Simulation summary

Q: What does DFT-r2SCAN give for RbLiCdO$_{2}$ in C2/m (under biaxial strain of +3% in the (001) plane)?
A: The average volume per atom is 17 Å³/atom.

Q: What does DFT-HSE06 give for HfPtSi in F$\bar{4}$3m?
A: The theoretical band-gap energy is 1.7 eV.

Task: estimate the DFT-PBEsol result for In$_{2}$PBi in I$\bar{4}$2d (same cell size and shape as In$_{2}$AsBi).
Answer: wavenumber of the lowest-lying optical phonon at the Brillouin zone centre (negative if imaginary) 36.59 cm⁻¹

Q: What does DFT-r2SCAN give for monoclinic Cu$_{2}$GeS$_{3}$ (under biaxial strain of +0.5% in the (010) plane)?
A: The wavenumber of the lowest-lying optical phonon at the Brillouin zone centre (negative if imaginary) is 67.92 cm⁻¹.

Q: What does GW (G0W0@PBE) give for Sr$_{2}$NCl in P6$_{3}$/mmc (same cell size and shape as Ca$_{2}$NCl)?
A: The theoretical band-gap energy is 2.6 eV.

Q: What does optPBE-vdW give for Au$_{4}$Sc in I4/m?
A: The average DOS within approximately ±0.2 eV of the Fermi level is 0.300 states/eV per atom.

Task: estimate the DFT-r2SCAN result for Sc$_{3}$Zn$_{2}$Ga in P4/mmm.
Answer: e-ph resistivity at 300 K (I ∥ ab) 31.74 micro-ohm cm, phonon contribution to the c-axis resistivity at 300 K 33.29 micro-ohm cm, total EPC strength λ 0.298 and electron mean free path (EMFP) at 300 K 4.951 nm

Q: What does DFT-r2SCAN give for Lu$_{2}$ScInGaN$_{5}$ in Imm2 (remark: doubtful)?
A: The hole eff. mass (directional harmonic avg.) is 0.456 m₀.